Within BEEF-vdW on rev-vdW-DF2 geometries, an ordered monolayer of the thiol C6H5F9S (R-SH → RS* + ½ H2, R = 1H,1H,2H,2H-perfluorohexyl) on Ag(111) (clean surface) (remark: this kind of calculation missed its lab check; without the metal adatoms that real thiolates bind) is found to have a surface coverage that minimizes the energy per molecule (out of 2.32, 2.78 and 3.47) of 3.47 molecules/nm².
Within rev-vdW-DF2, an ordered monolayer of the amine C6H7N (R-NH2 → RNH2*, R = phenyl) on Ru(0001) (clean surface) (remark: this kind of calculation missed its lab check; at one density or more, not every molecule is bonded to the surface) is found to have a surface coverage that minimizes the energy per molecule (out of 3.17, 3.97 and 4.54) of 3.17 molecules/nm².
An ordered monolayer of the phosphonic acid C2H7O3P (R-PO(OH)2 → RPO3H* + ½ H2, R = ethyl) on Co(0001) (clean surface) was studied in optB88-vdW on rev-vdW-DF2 geometries (remark: this kind of calculation missed its lab check), where its surface coverage that minimizes the energy per molecule (out of 3.17, 3.81 and 4.76) equals 4.76 molecules/nm².
Within optB88-vdW on rev-vdW-DF2 geometries, an ordered monolayer of the aminosilane C15H35NSi (O-H* + R-SiMe2(NMe2) → O-SiMe2R* + HNMe2, R = undecyl) on hydroxylated α-Al2O3(0001), with 15.3 bridging OH per nm² (remark: this kind of calculation missed its lab check) is found to have a surface coverage that minimizes the energy per molecule (out of 2.04, 2.56 and 3.41) of 2.56 molecules/nm².